Computed values

[rVV10] Cu5SbTe2 (I4/mmm): D_calc = 7.349 g cm⁻³, mean nearest-neighbour (NN) spacing = 2.663 Å, length of lattice vector a = 3.984 Å, c-axis length = 19.78 Å, d_avg (Cu site to first-shell neighbours) = 2.766 Å
[r²SCAN] Al6NP5 (P3m1): D_calc = 2.438 g cm⁻³, mean nearest-neighbour (NN) spacing = 2.247 Å, length of lattice vector a = 3.755 Å, c-axis length = 18.45 Å, d_avg (Al site to first-shell neighbours) = 2.300 Å
[r²SCAN] Hf4Pt4Zn3Hg (P-1): D_calc = 14.97 g cm⁻³, mean nearest-neighbour (NN) spacing = 2.674 Å, length of lattice vector a = 4.978 Å, unit-cell edge length b = 6.927 Å, c-axis length = 6.927 Å, average nearest-neighbor distance around Zn (CN = 12) = 2.901 Å
[r2SCAN+rVV10] PbSe (P63mc): D_calc = 7.453 g cm⁻³, mean nearest-neighbour (NN) spacing = 2.801 Å, length of lattice vector a = 4.119 Å, c-axis length = 17.36 Å, mean distance d_avg of the 3 nearest atoms from the Pb site = 2.801 Å [lab value: PbSe (clausthalite, Fm-3m): density 8.08 g/cm³ (given as specific gravity, natural mineral)]
[HSE06] Be2HgZnS4 (Cm): D_calc = 4.668 g cm⁻³, mean nearest-neighbour (NN) spacing = 2.183 Å, length of lattice vector a = 12.52 Å, unit-cell edge length b = 3.692 Å, c-axis length = 6.435 Å, angle between the a and c axes of the conventional cell = 99.70 degrees
[r²SCAN] BeInAlSe2S2 (C2): D_calc = 3.916 g cm⁻³, mean nearest-neighbour (NN) spacing = 2.233 Å, length of lattice vector a = 7.694 Å, unit-cell edge length b = 10.38 Å, c-axis length = 5.501 Å, angle between the a and c axes of the conventional cell = 134.0 degrees
[r²SCAN] LiO4Cl (I-42m): D_calc = 2.561 g cm⁻³, mean nearest-neighbour (NN) spacing = 1.544 Å, length of lattice vector a = 4.300 Å, c-axis length = 7.460 Å, mean distance d_avg of the 8 nearest atoms from the Li site = 2.541 Å [lab value: LiO4Cl (orthorhombic, Pnma): density 2.428 g/cm³]
[r²SCAN] Mo2VSi6 (C222): D_calc = 5.817 g cm⁻³, mean nearest-neighbour (NN) spacing = 2.499 Å, length of lattice vector a = 4.579 Å, unit-cell edge length b = 7.954 Å, c-axis length = 6.449 Å, mean distance d_avg of the 10 nearest atoms from the Mo site = 2.609 Å
[r2SCAN+D3(BJ)] TiTeSe (Cm): D_calc = 5.696 g cm⁻³, mean nearest-neighbour (NN) spacing = 2.603 Å, length of lattice vector a = 6.321 Å, unit-cell edge length b = 10.96 Å, c-axis length = 6.429 Å, angle between the a and c axes of the conventional cell = 91.43 degrees [lab value: TiTeSe (CdI2 type, P-3m1): density 5.79 g/cm³ (X-ray diffraction)]
[r²SCAN] HfNb2Mn3 (P4/mmm): D_calc = 10.02 g cm⁻³, mean nearest-neighbour (NN) spacing = 2.643 Å, length of lattice vector a = 3.077 Å, c-axis length = 9.265 Å, mean distance d_avg of the 8 nearest atoms from the Hf site = 2.728 Å
[r²SCAN] Ti2Ni3Pd3 (C222): D_calc = 9.260 g cm⁻³, mean nearest-neighbour (NN) spacing = 2.593 Å, length of lattice vector a = 5.327 Å, unit-cell edge length b = 7.466 Å, c-axis length = 5.331 Å, average nearest-neighbor distance around Pd (CN = 12) = 2.663 Å
[GGA-PBEsol] Ca2Au2AsBi (P3m1): D_calc = 9.042 g cm⁻³, mean nearest-neighbour (NN) spacing = 2.848 Å, length of lattice vector a = 4.606 Å, c-axis length = 7.577 Å, mean distance d_avg of the 3 nearest atoms from the Bi site = 2.789 Å
[r²SCAN] Ir5Pt (Cmmm): D_calc = 22.25 g cm⁻³, mean nearest-neighbour (NN) spacing = 2.690 Å, length of lattice vector a = 3.857 Å, unit-cell edge length b = 11.60 Å, c-axis length = 3.856 Å, mean distance d_avg of the 12 nearest atoms from the Ir site = 2.726 Å
[r²SCAN] Zn2InGa3O8 (R-3m): D_calc = 6.339 g cm⁻³, mean nearest-neighbour (NN) spacing = 2.000 Å, length of lattice vector a = 5.946 Å, c-axis length = 14.96 Å, mean distance d_avg of the 6 nearest atoms from the In site = 2.133 Å
[HSE06] Cd3HgSe4 (R3m): D_calc = 6.087 g cm⁻³, mean nearest-neighbour (NN) spacing = 2.663 Å, length of lattice vector a = 4.352 Å, c-axis length = 42.60 Å, mean distance d_avg of the 4 nearest atoms from the Se site = 2.664 Å
[r²SCAN] ordered ScAl0.5Ga0.5 (Fm-3m): D_calc = 4.098 g cm⁻³, mean nearest-neighbour (NN) spacing = 2.907 Å, length of lattice vector a = 6.713 Å, mean distance d_avg of the 8 nearest atoms from the Ga site = 2.907 Å
[r²SCAN] KNaHOCl (Pm): D_calc = 2.103 g cm⁻³, mean nearest-neighbour (NN) spacing = 1.952 Å, length of lattice vector a = 6.283 Å, unit-cell edge length b = 3.823 Å, c-axis length = 7.878 Å, angle between the a and c axes of the conventional cell = 107.1 degrees
[HSE06] Mg4Sn3GeAs8 (P1): D_calc = 4.332 g cm⁻³, mean nearest-neighbour (NN) spacing = 2.552 Å, length of lattice vector a = 6.928 Å, unit-cell edge length b = 7.288 Å, c-axis length = 8.543 Å, mean distance d_avg of the 4 nearest atoms from the As site = 2.599 Å
[GGA-PBEsol] ordered ZnS0.75Se0.25 (Pmn21): D_calc = 4.539 g cm⁻³, mean nearest-neighbour (NN) spacing = 2.333 Å, length of lattice vector a = 7.662 Å, unit-cell edge length b = 6.632 Å, c-axis length = 6.287 Å, mean distance d_avg of the 4 nearest atoms from the Zn site = 2.350 Å
[r²SCAN] Ni2AgSn (P63/mmc): D_calc = 9.425 g cm⁻³, mean nearest-neighbour (NN) spacing = 2.552 Å, length of lattice vector a = 4.235 Å, c-axis length = 7.804 Å, mean distance d_avg of the 8 nearest atoms from the Ag site = 2.723 Å
[r²SCAN] Zn4Te3O (P-43m): D_calc = 5.847 g cm⁻³, mean nearest-neighbour (NN) spacing = 2.289 Å, length of lattice vector a = 5.724 Å, d_avg (Zn site to first-shell neighbours) = 2.078 Å
[r2SCAN+rVV10] AlSnTe3 (P-31m): D_calc = 5.440 g cm⁻³, mean nearest-neighbour (NN) spacing = 2.773 Å, length of lattice vector a = 7.135 Å, c-axis length = 7.319 Å, mean distance d_avg of the 4 nearest atoms from the Sn site = 2.754 Å
[GGA-PBEsol] BeCdHgZnS4 (Pm): D_calc = 5.246 g cm⁻³, mean nearest-neighbour (NN) spacing = 2.270 Å, length of lattice vector a = 5.618 Å, unit-cell edge length b = 3.812 Å, c-axis length = 7.620 Å, angle between the a and c axes of the conventional cell = 90.04 degrees
[r²SCAN] fluorite-type strontium fluoride, Pnma starting geometry (remark: doubtful: a label or description may not fit the structure that was computed): D_calc = 4.297 g cm⁻³, mean nearest-neighbour (NN) spacing = 2.507 Å, length of lattice vector a = 5.791 Å, minimum distance from Sr to any other atom = 2.507 Å [lab value: density 4.277 g/cm³ (cubic, single crystal, 300 K), a = 5.79 Å (CaF2 type)]
[r²SCAN] Hf4InAl (P-6m2): D_calc = 11.46 g cm⁻³, mean nearest-neighbour (NN) spacing = 2.853 Å, length of lattice vector a = 4.908 Å, c-axis length = 5.944 Å, d_avg (Hf site to first-shell neighbours) = 3.119 Å
[r²SCAN] RbLiH2Cl4 (I422): D_calc = 2.170 g cm⁻³, mean nearest-neighbour (NN) spacing = 1.970 Å, length of lattice vector a = 6.864 Å, c-axis length = 7.673 Å, mean distance d_avg of the 8 nearest atoms from the Li site = 3.214 Å
[r²SCAN] Ti3Mo5 (P4mm): D_calc = 8.132 g cm⁻³, mean nearest-neighbour (NN) spacing = 2.689 Å, length of lattice vector a = 3.160 Å, c-axis length = 12.74 Å, d_avg (Ti site to first-shell neighbours) = 2.918 Å
[r²SCAN] Au2In3Sb (R3m): D_calc = 9.750 g cm⁻³, mean nearest-neighbour (NN) spacing = 2.847 Å, length of lattice vector a = 4.666 Å, c-axis length = 23.31 Å, mean distance d_avg of the 4 nearest atoms from the Sb site = 2.895 Å
[r²SCAN] Ba2SrLa4O9 (R3): D_calc = 5.708 g cm⁻³, mean nearest-neighbour (NN) spacing = 2.386 Å, length of lattice vector a = 6.306 Å, c-axis length = 26.91 Å, average nearest-neighbor distance around Ba (CN = 3) = 2.624 Å, average nearest-neighbor distance around Sr (CN = 3) = 2.519 Å
[r²SCAN] BaLa2Zn3 (P4/mmm): D_calc = 5.920 g cm⁻³, mean nearest-neighbour (NN) spacing = 3.277 Å, length of lattice vector a = 3.846 Å, c-axis length = 11.59 Å, mean distance d_avg of the 8 nearest atoms from the Ba site = 3.545 Å
[r²SCAN] MgS2 (Pa-3): D_calc = 2.593 g cm⁻³, mean nearest-neighbour (NN) spacing = 2.253 Å, length of lattice vector a = 6.096 Å, d_avg (S site to first-shell neighbours) = 2.085 Å
[r2SCAN+D3(BJ)] Bi2OSe2 (C2/m): D_calc = 7.768 g cm⁻³, mean nearest-neighbour (NN) spacing = 2.476 Å, length of lattice vector a = 11.41 Å, unit-cell edge length b = 4.194 Å, c-axis length = 10.85 Å, angle between the a and c axes of the conventional cell = 102.9 degrees